DFT results

r2SCAN on r2SCAN+rVV10 geometries gives a free-standing (-111) film of 6 cation layers cut from monoclinic (P21/c) HfO2 (bare, doped with 2 Lu for Hf and 1 O vacancy per 44 Å² cell, dopants in the outermost cation layer) (remark: not checked against measurements) a solution energy (taking up bixbyite Lu2O3 and giving off monoclinic HfO2) of -0.171 eV per Lu and a change on doping in the vacuum-level step (face near the dopants minus far face) of -0.89 eV.